Computed values

Formula & Symmetry & System & Theory & Result \\
\hline
monoclinic CaSb$_2$ (calcium antimonide) & P2$_1$/m & - & r2SCAN+rVV10 & net spin moment 0.00 μ_B/atom \\
tetragonal intermetallic MnNiBe & I4mm & - & DFT-r2SCAN & heat of formation -0.22 eV per atom \\
rhombohedral PbMnO$_3$ (lead manganese oxide) & R$\bar{3}$ & - & r2SCAN+U & heat of formation -1.70 eV per atom \\
cubic Cs$_3$InH$_6$ (cesium indium hydride) & Fm$\bar{3}$m & - & DFT-r2SCAN & calculated energy band gap 2.43 eV \\
KLuTiO4 & P21/m & - & DFT-HSE06 & calculated energy band gap 3.87 eV \\
rhombohedral BaIn$_2$As$_2$ (barium indium arsenide) & R$\bar{3}$m & - & DFT-r2SCAN & net spin moment 0.00 μ_B/atom \\
hexagonal Lu$_2$NiGe$_3$ (lutetium nickel germanide) & P6/mmm & compare: mixture & RPBE & V$_{RPBE}$ 19.58 Å3/atom; ΔE$_f$ (RPBE) -0.593 eV per atom \\
Na2NiF4 & Cm & - & r2SCAN+rVV10 & mean atomic volume 12.6 Å3/atom \\